formula  symmetry  case  functional  remark  result
Y4Rh3Au  P4/mmm  La substituting for Y (LaY) (13-fold site), 1 in 16  hybrid DFT (HSE06)  -  density of states within about 0.4 eV of the Fermi level 0.456 states/eV per atom
Mg3Ir2Cu  Cmmm  -  hybrid DFT (HSE06)  -  density of states within about 0.2 eV of the Fermi level 0.168 states/eV per atom
A15 Mo3Pt  -  Pd substituting for Mo (PdMo), 4.17% Pd  r2SCAN+SOC  doubtful  density of states within about 0.4 eV of the Fermi level 0.904 states/eV per atom
MgTaGe  P4/nmm  (100) facet, 11.9 Å film  DFT-PBEsol  -  work function 4.3 eV
Al2Te3  Cc  (010) facet, 12.7 Å film  DFT-PBEsol  -  ionization energy 5.1 eV
YAlSi  P31m  neutral vacant Y site (VY), 54-atom cell, from the pure elements  DFT-PBEsol  -  formation energy 3.1 eV
Ti2IrPdCu2Al2  P-4m2  Fe substituting for Pd (FePd), 1 in 4  r2SCAN+rVV10  -  density of states within about 0.4 eV of the Fermi level 0.554 states/eV per atom
Ti3Al  P63/mmc  Au substituting for Al (AuAl), 1 in 6  optB88-vdW  doubtful: it includes the strain energy of another functional's geometry  substitution energy 0.4 eV